Simulation summary

Q: What does rVV10 give for a neutral W vacancy (next to 2 S and 4 Se) in Nb2W2S3Se5 in Pm (24-atom cell, from the pure elements)?
A: The E_form is 3.46 eV.

Task: estimate the LDA result for a neutral Zr-on-Ga antisite in GaCoZr4 in P4/mcc, tetragonal (24 atoms per supercell, pure elements as reference) (remark: doubtful: it includes the strain energy of another functional's geometry).
Answer: E_form 1.46 eV